Computed values

With r2SCAN+rVV10, we obtain for single Pt atom on freestanding 1T-TiS2 monolayer with two S vacancies at nearest sites on opposite faces (as adsorbed) (remark: this method missed its lab check) an out-of-plane distance from the center plane of the sheet of 1.39 Å.
With r2SCAN+rVV10, we obtain for atomic Br (one atom) on free-standing graphene with a single-ring hexavacancy lined by 6 N atoms in place of its rim carbons (where the atom lands) a vertical distance from the central plane of the sheet of 2.18 Å, a QTAIM charge of Br of -0.15 e, a magnetic moment in the PAW sphere of Br of 0.54 μB, a nearest-neighbor distance from guest Br to sheet N of 2.62 Å, a maximum displacement d_max of any atom in the sheet of 0.08 Å and a net spin moment of 1 Bohr magnetons.
With r2SCAN+rVV10, we obtain for Nb adatom on free-standing monovacancy graphene (one C atom missing) (as adsorbed) (remark: this method missed its lab check) an out-of-plane distance from the center plane of the sheet of 1.48 Å.
With r2SCAN+rVV10, we obtain for one Ti atom on a perfect, vacancy-free 1H-MoTe2 ML sheet (freestanding) (at the global energy minimum) an out-of-plane distance from the center plane of the sheet of 0.00 Å, a QTAIM charge of Ti of 1.33 e, a local magnetic moment on the Ti atom from Hirshfeld partitioning of 0.00 Bohr magnetons, a net magnetic moment (spin) of 0 Bohr magnetons, a minimum Ti–Mo separation of 2.47 Å and a minimum Ti–Te separation of 2.62 Å.
Calculations on one Pd atom on suspended single-layer 1H-MoTe2 with two vertically aligned Te vacancies, one per face (as adsorbed) with r2SCAN+rVV10 (remark: this method missed its lab check) yield an out-of-plane distance from the center plane of the sheet of 2.12 Å.
Calculations on one Au adatom on unsupported graphene with a four-atom hole (a C and its three first neighbours) whose 6 dangling bonds are each passivated by one H (as adsorbed) with r2SCAN+rVV10 (remark: this method missed its lab check) yield an out-of-plane distance from the center plane of the sheet of 2.39 Å.
With r2SCAN+rVV10, we obtain for one Nb atom on free-standing pristine monolayer GaS (at its deepest site) (remark: a lower state that displaces an atom of the sheet isn't counted) an out-of-plane distance from the center plane of the sheet of 0.00 Å, a QTAIM charge of Nb of 0.67 e, a local magnetic moment on the Nb atom from Hirshfeld partitioning of 0.60 Bohr magnetons, a net magnetic moment (spin) of 1 Bohr magnetons, a minimum Nb–Ga separation of 2.57 Å and a minimum Nb–S separation of 2.83 Å.
Calculations on one Al atom on suspended single-layer 1H-MoTe2 with two vertically aligned Te vacancies, one per face (at the global energy minimum) with r2SCAN+rVV10 yield an out-of-plane distance from the center plane of the sheet of 0.00 Å, a QTAIM charge of Al of 1.15 e, a local magnetic moment on the Al atom from Hirshfeld partitioning of 0.05 Bohr magnetons, a net magnetic moment (spin) of 1 Bohr magnetons and a minimum Al–Mo separation of 2.55 Å.
With r2SCAN+rVV10, we obtain for single Ag atom on freestanding pristine monolayer SnS2 in the 1T phase (as adsorbed) (remark: this method missed its lab check) an out-of-plane distance from the center plane of the sheet of 2.94 Å.
Calculations on one Cd atom on substrate-free graphene with a complex of one C vacancy and 3 N substitutionals on its rim sites (at the saddle point for penetration through the sheet) with r2SCAN+rVV10 yield an out-of-plane distance from the center plane of the sheet of 0.05 Å, a QTAIM charge of Cd of 1.17 e, a local magnetic moment on the Cd atom from Hirshfeld partitioning of 0.00 Bohr magnetons, a net magnetic moment (spin) of 0 Bohr magnetons, a minimum Cd–N separation of 1.91 Å and a sheet distortion energy (E_dist) of 3.67 eV.
Calculations on one Ne atom on free-standing graphene with a divacancy whose 4 rim atoms are replaced by O (at the physisorption minimum) with r2SCAN+rVV10 yield a vertical distance from the central plane of the sheet of 2.36 Å, a lateral separation from the defect centre of 0.06 Å, a QTAIM charge of Ne of -0.01 e, a nearest-neighbor distance from guest Ne to sheet O of 3.01 Å, a nearest-neighbor distance from guest Ne to sheet C of 3.44 Å and a maximum displacement d_max of any atom in the sheet of 0.01 Å.
Calculations on single Ti adatom on a free-standing pristine GaS monolayer (as adsorbed) with r2SCAN+rVV10 (remark: this method missed its lab check) yield an out-of-plane distance from the center plane of the sheet of 3.86 Å.
With r2SCAN+rVV10, we obtain for single Ru atom on freestanding 1T-HfS2 monolayer with two S vacancies at nearest sites on opposite faces (as adsorbed) (remark: this method missed its lab check) an out-of-plane distance from the center plane of the sheet of 1.55 Å.
With r2SCAN+rVV10, we obtain for single Cu atom on freestanding 1T-ZrS2 monolayer with two S vacancies at nearest sites on opposite faces (at the saddle point for penetration through the sheet) an out-of-plane distance from the center plane of the sheet of 0.44 Å, a QTAIM charge of Cu of -0.42 e, a local magnetic moment on the Cu atom from Hirshfeld partitioning of 0.01 Bohr magnetons, a net magnetic moment (spin) of 1 Bohr magnetons, a minimum Cu–Zr separation of 2.55 Å and a sheet distortion energy (E_dist) of 0.13 eV.
Calculations on individual In atom on free-standing graphene with a pore-6 defect (six atoms of one ring removed) and 6 N substitutionals on the rim sites (at the saddle point for penetration through the sheet) with r2SCAN+rVV10 yield an out-of-plane distance from the center plane of the sheet of 0.00 Å, a QTAIM charge of In of 0.81 e, a local magnetic moment on the In atom from Hirshfeld partitioning of 0.00 Bohr magnetons, a net magnetic moment (spin) of 0 Bohr magnetons, a minimum In–N separation of 2.84 Å and a sheet distortion energy (E_dist) of 0.04 eV.
With r2SCAN+rVV10, we obtain for Ag adatom on free-standing 1H-MoS2 monolayer with a MoS_6 vacancy, one Mo removed with all six nearest S (as adsorbed) (remark: this method missed its lab check) an out-of-plane distance from the center plane of the sheet of 0.00 Å.
With r2SCAN+rVV10, we obtain for one Pt atom on a perfect, vacancy-free 1H-MoS2 ML sheet (freestanding) (as adsorbed) (remark: this method missed its lab check) an out-of-plane distance from the center plane of the sheet of 2.70 Å.
Calculations on single Ca adatom on a free-standing pristine hexagonal SiO2 bilayer (as adsorbed) with r2SCAN+rVV10 (remark: this method missed its lab check) yield an out-of-plane distance from the center plane of the sheet of 2.83 Å.
Calculations on single Cd atom on freestanding monolayer h-BN with a divacancy (at the saddle point for penetration through the sheet) with r2SCAN+rVV10 yield an out-of-plane distance from the center plane of the sheet of 0.21 Å, a QTAIM charge of Cd of 0.61 e, a local magnetic moment on the Cd atom from Hirshfeld partitioning of 0.00 Bohr magnetons, a net magnetic moment (spin) of 0 Bohr magnetons, a minimum Cd–N separation of 2.01 Å and a minimum Cd–B separation of 2.11 Å.
With r2SCAN+rVV10, we obtain for pristine monolayer hexagonal BN (h-BN), free-standing, with a single rhodium atom on it (at the saddle point for penetration through the sheet) an out-of-plane distance from the center plane of the sheet of 0.19 Å, a QTAIM charge of Rh of 0.06 e, a local magnetic moment on the Rh atom from Hirshfeld partitioning of 0.70 Bohr magnetons, a net magnetic moment (spin) of 1 Bohr magnetons, a minimum Rh–B separation of 1.93 Å and a minimum Rh–N separation of 1.93 Å.
With r2SCAN+rVV10, we obtain for K adatom on free-standing 1H-WSe2 monolayer with a WSe_6 vacancy, one W removed with all six nearest Se (as adsorbed) (remark: this method missed its lab check) an out-of-plane distance from the center plane of the sheet of 2.35 Å.
Calculations on single Rh adatom on a free-standing pristine InSe monolayer (at the global energy minimum) with r2SCAN+rVV10 yield an out-of-plane distance from the center plane of the sheet of 0.00 Å, a QTAIM charge of Rh of -0.56 e, a local magnetic moment on the Rh atom from Hirshfeld partitioning of 0.50 Bohr magnetons, a net magnetic moment (spin) of 1 Bohr magnetons, a minimum Rh–In separation of 2.73 Å and a minimum Rh–Se separation of 2.78 Å.
Calculations on one He atom on free-standing monolayer h-BN with a four-atom hole (one N and its three neighbours) whose 6 rim atoms are replaced by O (at the penetration transition state) with r2SCAN+rVV10 yield a vertical distance from the central plane of the sheet of 0.00 Å, a lateral separation from the defect centre of 0.00 Å, a QTAIM charge of He of -0.01 e, a nearest-neighbor distance from guest He to sheet O of 2.56 Å, an average in-plane displacement of the opening's nearest atoms away from the guest of 0.00 Å and a maximum displacement d_max of any atom in the sheet of 0.01 Å.
With r2SCAN+rVV10, we obtain for Zn single atom on freestanding 1H-MoS2 (monolayer) with a 21.8° tilt grain boundary of 5-7 dislocation cores and S-S bonds (at the global energy minimum) an out-of-plane distance from the center plane of the sheet of 0.98 Å, a QTAIM charge of Zn of 0.58 e, a local magnetic moment on the Zn atom from Hirshfeld partitioning of 0.00 Bohr magnetons, a net magnetic moment (spin) of 0 Bohr magnetons, a minimum Zn–S separation of 2.23 Å and a minimum Zn–Mo separation of 2.62 Å.